DFT results

BeLiP [P4/nmm, #129] / DFT-PBE / bulk modulus B 63 GPa
BaGe2Ra3 [P21/m, #11] / r2SCAN+rVV10 / bulk modulus B 22 GPa